An O atom (in CHO2; bonded to C, and to Si of the surface) of reacted HCOOH (split into CHO2 (on Si) and H (on O)) on dehydrated a-SiO₂ surface carrying free OH groups (1.4 per nm²) alongside strained, exposed Si atoms (0.69 nm⁻² coverage) was studied in r²SCAN+rVV10 (remark: one small patch, and a learned potential made the glass; the surface is metastable, as it has a lower form; other products may be lower), where its bond length d(O-C) equals 1.34 Å, its O(adsorbate)-Si(surface) bond distance equals 1.68 Å and its perpendicular height above the outermost heavy atom of the adsorbate-free substrate equals -0.1 Å. Within r²SCAN on r²SCAN+rVV10 geometries, the reaction Hf-O + H2 → Hf-H + H-O of one molecule with one Hf-O bond in HfO₂ (amorphous) (minimum encountered when sampling such bonds) (remark: the same calculation in r2SCAN+rVV10 missed its lab check on reaction energies; a learned potential made the glass; the search is unsure in glasses with a metal; the attacked bond doesn't fully break) is found to have an E(product) − E(empty glass) − E(free molecule) of 0.29 eV. The reaction Ru(tmm)(CO)3 → Ru(tmm)(CO)2* + CO* (Ru(tmm)(CO)3 = tricarbonyl(trimethylenemethane)ruthenium) at a full inhibitor layer of 1-octanethiol (bound by OctSH → C8H17S* + ½ H2; 6.1 per nm²), less one molecule per cell, on clean (111) facet of Cu (cell footprint 1.48 nm²) was studied in r²SCAN+rVV10 (remark: not checked against measurements; a higher saddle may lie on the way; an unconfirmed saddle; the inhibitors move aside, over an unknown barrier), where its apparent activation energy relative to the separated reactants equals 2.46 eV, its activation barrier from the adsorbed state equals 3.04 eV and its inhibitor-induced shift in transition-state energy (inhibited minus uninhibited surface, each at its best site) equals 3.21 eV. Within r²SCAN on r²SCAN+rVV10 geometries, a surface O atom (bonded to H and In; donating an H bond to O; 0.4 Å above the adsorbate-free surface's top heavy atom) beside intact adsorbed SiMe2(NMe2)2 on non-crystalline InGaZnO₄ carrying 6.9 OH per nm² of surface (0.86 nm⁻² coverage) (remark: one small patch, and a learned potential made the glass; the surface is metastable, as it has a lower form; a bond of the surface opens) is found to have an initial-state Bader charge of O (no core hole) of -1.27 e and a final-state Bader charge of O, including the core-hole charge of -0.80 e. Ag_6 on clean Si(100)-p(2×2) with buckled dimers (most stable configuration found, no reaction with the surface) was studied in HSE06+D3(BJ)//r²SCAN+rVV10 (remark: the same calculation in r2SCAN+rVV10 missed its lab check; may include a change of the surface itself; the program warned about an electronic state), where its energy released per atom when isolated adatoms aggregate into the cluster (positive if exothermic) equals 0.24 eV. Within rev-vdW-DF2, an ordered monolayer of the amine C6H7N (R-NH2 → RNH2*, R = phenyl) on bare Mo(110) (3.58 molecules per nm², 1 per cell) (remark: this kind of calculation missed its lab check; such changes were mostly too negative) is found to have a ΔΦ of -1.74 eV. SiHCl₃_ads on ruthenium (0001) was studied in optB88-vdW//rev-vdW-DF2 (remark: the same calculation in rev-vdW-DF2 missed its lab check on binding energies; some starts fell apart, so it may be short-lived), where its harmonic free energy of adsorption at 10 Pa and 200 °C equals 0.62 eV, its harmonic free energy of adsorption at 10 Pa and 300 °C equals 0.86 eV and its harmonic free energy of adsorption at 10 Pa and 400 °C equals 1.10 eV.